First-principles data

At the r²SCAN+rVV10 level, an orthorhombic (Pca2_1) Hf₀.₅Zr₀.₅O₂(001) ferroelectric capacitor with Ti-terminated TiN(111) electrodes at zero bias (8 cation planes thick, ordered alloy, rock-salt TiN strained to fit the film, abrupt single-domain model, polarization counted from cubic fluorite, polarized from bottom to top, with one O vacancy in the outermost layer at the top interface, one per 79 Å², neutral cell, planes counted from the interface that the polarization points away from) (remark: not checked against measurements; the film became distorted at an interface) shows a mean cation Bader charge in cation plane 1 of 2.19 e, a mean cation Bader charge in cation plane 2 of 2.67 e, a mean cation Bader charge in cation plane 3 of 2.67 e, a mean cation Bader charge in cation plane 4 of 2.67 e, a mean cation Bader charge in cation plane 5 of 2.67 e and a mean cation Bader charge in cation plane 6 of 2.63 e.